Computed values

near-interfacial O_i defect in the SiO2-on-Si(001) structure (model #2), 2.4 Å into the Si from interface 1, bonded to 2 Si at charge 0, Fermi level at the VBM of Si, against O2 molecules
functional: DFT-r2SCAN
remark: one site in one model; not checked against measurements
E^f (q = 0): -3.04 eV